{"formula": "molybdenum(V) fluoride", "sg": "C2/m, #12", "xc": "optB88-vdW//rev-vdW-DF2", "remark": "not checked against measurements; has imaginary modes; open d shells are described poorly without a U", "ΔHf [eV per atom]": -2.6, "lab value": "formation enthalpy -1387.4 kJ/mol, or -2.3966 eV/atom (monoclinic, 298 K)"}
{"formula": "zirconium(I) chloride", "sg": "R-3m, #166", "xc": "optB88-vdW//rev-vdW-DF2", "remark": "not checked against measurements", "ΔHf [eV per atom]": -1.5, "lab value": "formation enthalpy -63 kcal/mol (single crystal, 298.15 K)"}
{"formula": "CdCl2-type nickel diiodide", "sg": "R-3m, #166", "xc": "r2SCAN+rVV10//rev-vdW-DF2", "remark": "not checked against measurements; open d shells are described poorly without a U", "ΔHf (from solid Ni and I₂ gas) [eV per atom]": -0.6}
{"formula": "copper dibromide", "sg": "C2/m, #12", "xc": "RPBE//rev-vdW-DF2", "remark": "not checked against measurements; has imaginary modes; open d shells are described poorly without a U", "ΔHf (from solid Cu and Br₂ gas) [eV per atom]": -0.3}
{"formula": "tetragonal palladium monoxide", "xc": "rev-vdW-DF2", "remark": "not checked against measurements; counts from a falsely ferromagnetic state of an element", "ΔHf [eV per atom]": -0.6, "lab value": "formation enthalpy -115.5 kJ/mol (tetragonal, 298 K)"}
{"formula": "C36 NbZn2", "sg": "P63/mmc, #194", "xc": "optB88-vdW//rev-vdW-DF2", "remark": "not checked against measurements", "ΔHf [eV per atom]": -0.1}
{"formula": "Cr3Si-type Mo3Al", "xc": "r2SCAN+rVV10//rev-vdW-DF2", "ΔHf [eV per atom]": -0.3}
{"formula": "Pd3Si", "sg": "Pnma, #62", "xc": "r2SCAN+rVV10//rev-vdW-DF2", "remark": "counts from a falsely ferromagnetic state of an element", "ΔHf [eV per atom]": -0.6, "lab value": "formation enthalpy -253 kJ/mol (298 K)"}
{"formula": "Ta2AlC", "sg": "P63/mmc, #194", "xc": "DFT (r2SCAN)", "ΔHf [eV per atom]": -0.6}
{"formula": "boron carbide (B13C2)", "xc": "RPBE//rev-vdW-DF2", "remark": "not checked against measurements", "ΔHf [eV per atom]": -0.1}
{"formula": "η-Mo4O11", "xc": "optB88-vdW//rev-vdW-DF2", "remark": "not checked against measurements; has imaginary modes", "ΔHf [eV per atom]": -2.2, "lab value": "formation enthalpy -2834 kJ/mol (mP60, single crystal, 298.15 K, derived from peritectic phase equilibrium)"}
{"formula": "MoAl5", "sg": "P6322, #182", "xc": "r2SCAN+rVV10//rev-vdW-DF2", "ΔHf [eV per atom]": -0.3}
{"formula": "ZrZn", "sg": "Pm-3m, #221", "xc": "rev-vdW-DF2", "remark": "not checked against measurements", "ΔHf [eV per atom]": -0.3}
{"formula": "PtF5", "sg": "P21/c", "xc": "rev-vdW-DF2", "remark": "not checked against measurements; open d shells are described poorly without a U", "ΔHf [eV per atom]": -1.2}
{"formula": "RhBr3", "sg": "C2/m", "xc": "RPBE//rev-vdW-DF2", "remark": "not checked against measurements; has imaginary modes", "ΔHf (from solid Rh and Br₂ gas) [eV per atom]": -0.4}
{"formula": "AlB2-type scandium diboride", "xc": "r2SCAN+rVV10//rev-vdW-DF2", "remark": "not checked against measurements; counts from a magnetic state of an element, which rev-vdW-DF2 finds nonmagnetic", "ΔHf [eV per atom]": -0.9, "lab value": "formation enthalpy -63.3 kcal/mol, or -0.915 eV/atom (298 K)"}
{"formula": "tungsten mononitride", "sg": "Pm-3m, #221", "xc": "DFT (r2SCAN)", "ΔHf [eV per atom]": -0.5, "lab value": "WN (δ, WC-type, P-6m2): formation enthalpy -24.5 kJ/mol (298 K)"}
{"formula": "cubic titanium(IV) bromide", "xc": "optB88-vdW//rev-vdW-DF2", "remark": "not checked against measurements", "ΔHf (from solid Ti and Br₂ gas) [eV per atom]": -1.5}
{"formula": "titanic chloride", "sg": "P21/c, #14", "xc": "r2SCAN+rVV10//rev-vdW-DF2", "remark": "not checked against measurements; has imaginary modes", "ΔHf [eV per atom]": -1.9}
{"formula": "D8m pentatungsten trisilicide", "xc": "rev-vdW-DF2", "ΔHf [eV per atom]": -0.1, "lab value": "formation enthalpy -195 kJ/mol, or -0.252 eV/atom (tetragonal, 298 K)"}
{"formula": "Nb5P3", "sg": "Pnma, #62", "xc": "r2SCAN+rVV10//rev-vdW-DF2", "remark": "not checked against measurements", "ΔHf (from solid Nb and black phosphorus) [eV per atom]": -1.0}
{"formula": "palladium triphosphide", "sg": "Im-3, #204", "xc": "r2SCAN+rVV10//rev-vdW-DF2", "remark": "not checked against measurements; counts from a falsely ferromagnetic state of an element", "ΔHf (from solid Pd and black phosphorus) [eV per atom]": -0.3}
{"formula": "V6O13", "sg": "C2/m", "xc": "r2SCAN+rVV10//rev-vdW-DF2", "remark": "not checked against measurements; open d shells are described poorly without a U", "ΔHf [eV per atom]": -2.6, "lab value": "formation enthalpy -1062 kcal/mol (298 K)"}
{"formula": "orthorhombic diruthenium trisilicide", "xc": "optB88-vdW//rev-vdW-DF2", "ΔHf [eV per atom]": -0.5}
{"formula": "Pt5P2", "sg": "C2/c, #15", "xc": "RPBE//rev-vdW-DF2", "remark": "not checked against measurements", "ΔHf (from solid Pt and black phosphorus) [eV per atom]": -0.4}
{"formula": "Nb2B3", "sg": "Cmcm, #63", "xc": "RPBE//rev-vdW-DF2", "remark": "not checked against measurements", "ΔHf [eV per atom]": -0.8}
{"formula": "RuZn3", "sg": "I4/mmm, #139", "xc": "RPBE//rev-vdW-DF2", "remark": "not checked against measurements", "ΔHf [eV per atom]": -0.1}
{"formula": "Hf5Si4", "sg": "P41212", "xc": "optB88-vdW//rev-vdW-DF2", "ΔHf [eV per atom]": -0.7}
{"formula": "HfN", "sg": "Fm-3m", "xc": "PBEsol on r2SCAN geometries", "ΔHf [eV per atom]": -1.9, "lab value": "formation enthalpy -373.6 kJ/mol (298.15 K)"}
{"formula": "Nb12O29", "sg": "C2/m", "xc": "RPBE//rev-vdW-DF2", "remark": "not checked against measurements; has imaginary modes; open d shells are described poorly without a U", "ΔHf [eV per atom]": -2.5}
{"formula": "gamma′-trinickel aluminide", "sg": "Pm-3m, #221", "xc": "rev-vdW-DF2", "ΔHf [eV per atom]": -0.4, "lab value": "formation enthalpy -36.6 kcal/mol (L1_2)"}
{"formula": "omega-tungsten diboride", "xc": "rev-vdW-DF2", "remark": "not checked against measurements", "ΔHf [eV per atom]": -0.3}